DFT results

[TPSS] Mo4IrPt3 [Pmm2], point defect Ta_Mo (site 4 of 4), doped with 25% tantalum (remark: doubtful: the average over energy may be far from the value at the Fermi level itself, and can even change the other way): density of states within about 0.4 eV of the Fermi level = 0.625 states/eV per atom
[LDA] HfZr2TiN4 [P2/m], in-plane biaxial strain of +1.2%, (001) orientation ({0001} in the parent hexagonal cell): density of states within about 0.4 eV of the Fermi level = 0.366 states/eV per atom
[LAK] Pt2Pd2GeSn [Pmmm]: density of states within about 0.4 eV of the Fermi level = 0.291 states/eV per atom
[PBE] LiMn2Se4 [I4_1/amd], point defect V_Li (q = 0), calculated in a cell of 28 atoms (remark: doubtful): density of states within about 0.4 eV of the Fermi level = 0.454 states/eV per atom, spin polarisation near the Fermi level = 35.87 %
[PBE] TaWCN [Pmm2]: density of states within about 0.4 eV of the Fermi level = 0.102 states/eV per atom, shear modulus (Hill average) = 248.5 GPa, Young's modulus (Hill average) = 603.5 GPa, Poisson's ratio (Hill average) = 0.214
[WC] Ni (nickel) [Im-3m] (remark: doubtful): density of states within about 0.4 eV of the Fermi level = 1.701 states/eV per atom, spin polarisation near the Fermi level = -60.80 %
[PBEsol] Co4HfZrSi4 [P4/mmm], point defect Ge_Si (site 2 of 2), doped with 25% germanium: density of states within about 0.4 eV of the Fermi level = 0.597 states/eV per atom
[r2SCAN] A15 Nb3Sb, point defect V_Sb (q = 0), calculated in a cell of 32 atoms: density of states within about 0.4 eV of the Fermi level = 0.881 states/eV per atom
[rev-vdW-DF2] SnPtSe4 [P2/m], point defect Sb_Se (next to 1 Pt and 2 Sn), 1 in every 16 substituted: density of states within about 0.4 eV of the Fermi level = 0.263 states/eV per atom
[PBE] Ta2WMoP4 [Cm], point defect As_P (next to 2 Mo and 4 Ta), doped with 25% arsenic: density of states within about 0.4 eV of the Fermi level = 0.422 states/eV per atom
[PBEsol] CoNi3Si8 [Pm-3m], point defect Bi_Si, 1 in every 16 substituted: density of states within about 0.4 eV of the Fermi level = 0.280 states/eV per atom
[SCAN] Ti3CN2 [P2_1/m]: density of states within about 0.4 eV of the Fermi level = 0.351 states/eV per atom
[optB86b-vdW] NbWS3Se [P3m1], point defect As_S (site 3 of 3), doped with 16.7% arsenic (remark: doubtful): density of states within about 0.4 eV of the Fermi level = 0.578 states/eV per atom
[PBE] PtNiAl4 [I422]: density of states within about 0.4 eV of the Fermi level = 0.408 states/eV per atom
[optB88-vdW] TaNbS8 [P422] (remark: doubtful): density of states within about 0.4 eV of the Fermi level = 0.242 states/eV per atom
[LDA] ZrNi2 [Fd-3m], Sc substituting for Zr, 25% Sc: density of states within about 0.4 eV of the Fermi level = 0.910 states/eV per atom